Hf2S4Br3Cl in P1 was studied in DFT (LDA), where its directional harmonic mean hole mass ⟨1/mh*⟩⁻¹ equals 1.927 m_e.

Within vdW-DF2, Be5MgS2Te4 in P3m1, trigonal is found to have a directional harmonic mean hole mass ⟨1/mh*⟩⁻¹ of 0.469 m_e.

Ba3Lu2Se6 in I4/mmm was studied in r2SCAN-L, where its directional harmonic mean hole mass ⟨1/mh*⟩⁻¹ equals 0.604 m_e.

Mg3HgSe4 in P-43m, cubic was studied in DFT-PBEsol, where its directional harmonic mean hole mass ⟨1/mh*⟩⁻¹ equals 0.351 m_e, its VRH shear modulus G equals 14.62 GPa, its aggregate Young's modulus Y (VRH) equals 39.82 GPa, its elastic constant C11 equals 59.12 GPa and its elastic constant C12 equals 42.64 GPa.

Within SG4, Al4S4BrClI2 in P1, triclinic is found to have a directional harmonic mean hole mass ⟨1/mh*⟩⁻¹ of 0.709 m_e.

Within DFT (r2SCAN), In8P7As in P3m1 is found to have a directional harmonic mean hole mass ⟨1/mh*⟩⁻¹ of 0.218 m_e.

In2Te2BrI in Cm, monoclinic was studied in rVV10, where its directional harmonic mean hole mass ⟨1/mh*⟩⁻¹ equals 0.465 m_e, its VRH shear modulus G equals 7.23 GPa, its aggregate Young's modulus Y (VRH) equals 18.75 GPa and its Poisson's ratio (Hill) equals 0.297.

Within mTASK, HfSnSi2O8 in Cmm2, orthorhombic is found to have a directional harmonic mean hole mass ⟨1/mh*⟩⁻¹ of 1.824 m_e.

Mg4PbTe2Se3 in Cm, monoclinic was studied in DFT-PBEsol (remark: doubtful), where its directional harmonic mean hole mass ⟨1/mh*⟩⁻¹ equals 1.335 m_e.

Within mBJ, MgHgS2 in Pmc21 is found to have a directional harmonic mean hole mass ⟨1/mh*⟩⁻¹ of 0.789 m_e.

Mg2Sb2Se3SI2 in Cm, monoclinic was studied in DFT-PBEsol (remark: doubtful), where its directional harmonic mean hole mass ⟨1/mh*⟩⁻¹ equals 0.693 m_e.

Within r2SCAN+rVV10, HfPt2S3Se3 in P3m1 is found to have a directional harmonic mean hole mass ⟨1/mh*⟩⁻¹ of 0.356 m_e.

Within PBEsol+D3, CsKLiInCl6 in P3m1 is found to have a directional harmonic mean hole mass ⟨1/mh*⟩⁻¹ of 1.782 m_e.

Ba4Si3GeO12 in P1, triclinic was studied in DFT-PBEsol, where its directional harmonic mean hole mass ⟨1/mh*⟩⁻¹ equals 3.662 m_e, its VRH shear modulus G equals 29.00 GPa, its aggregate Young's modulus Y (VRH) equals 74.71 GPa, its frequency of the highest optical mode at Γ in the computed cell equals 993.6 1/cm, its mixing energy relative to BaSiO3 and BaGeO3 in the P212121 structure equals 2.144 meV per atom and its Poisson's ratio (Hill) equals 0.288.

SrAg2O2 in I41/amd was studied in BEEF-vdW, where its directional harmonic mean hole mass ⟨1/mh*⟩⁻¹ equals 0.671 m_e.

Within rSCAN, LiNaTe in P4/nmm, tetragonal is found to have a directional harmonic mean hole mass ⟨1/mh*⟩⁻¹ of 0.524 m_e.

AgCuLa2Zn2P4 in Cm, monoclinic was studied in DFT (r2SCAN), where its directional harmonic mean hole mass ⟨1/mh*⟩⁻¹ equals 0.304 m_e.

SnCdK2Br6 in R3, rhombohedral was studied in DFT (r2SCAN), where its directional harmonic mean hole mass ⟨1/mh*⟩⁻¹ equals 0.836 m_e, its VRH shear modulus G equals 6.93 GPa, its aggregate Young's modulus Y (VRH) equals 18.95 GPa, its elastic constant C11 equals 37.20 GPa and its elastic constant C12 equals 23.32 GPa.

Within hybrid DFT (HSE06), La4Ga4O4Se3S5 in Pm is found to have a directional harmonic mean hole mass ⟨1/mh*⟩⁻¹ of 2.389 m_e, a VRH shear modulus G of 36.54 GPa, an aggregate Young's modulus Y (VRH) of 94.91 GPa, a frequency of the highest optical mode at Γ in the computed cell of 696.1 1/cm, a mixing energy relative to LaGaOS2 and LaGaOSe2 in the Pbcm structure of 8.576 meV per atom and a Poisson's ratio (Hill) of 0.299.

Al2S2BrI in Pmm2, orthorhombic was studied in r2SCAN+D3(BJ) (remark: doubtful), where its directional harmonic mean hole mass ⟨1/mh*⟩⁻¹ equals 0.485 m_e.

Within DFT (r2SCAN), Zn3Mg2S4Te in R3m, rhombohedral is found to have a directional harmonic mean hole mass ⟨1/mh*⟩⁻¹ of 0.425 m_e.

Within hybrid DFT (HSE06), Mg2GeO4 in Imma, orthorhombic (remark: doubtful) is found to have a directional harmonic mean hole mass ⟨1/mh*⟩⁻¹ of 2.915 m_e.

In2YCsCl6 in R3, rhombohedral was studied in DFT (r2SCAN), where its directional harmonic mean hole mass ⟨1/mh*⟩⁻¹ equals 1.808 m_e, its elastic constant C11 equals 18.84 GPa, its elastic constant C12 equals 19.88 GPa, its elastic constant C13 equals 8.62 GPa, its elastic constant C33 equals 6.60 GPa and its elastic constant C44 equals 3.87 GPa.

Within revTPSS, SrCaAg2Cl6 in R3, rhombohedral (remark: doubtful) is found to have a directional harmonic mean hole mass ⟨1/mh*⟩⁻¹ of 1.589 m_e.